Computed values

## GaTe, sheet
revTPSS results
electron affinity χ: 3.7 eV